With r2SCAN + spin-orbit coupling, we obtain for Sb$_2$O$_5$ (diantimony pentoxide) in Cmmm a r2SCAN-calculated gap including spin-orbit effects of 0.27 eV. In experiments on Sb2O5 (phase not stated), the band gap is 3.0 eV (anodic passive film on the metal). With r²SCAN, we obtain for Sr$_2$AlSn$_3$ in Cm a mean imaginary part of the interband dielectric function from 800 to 2500 nm of 34.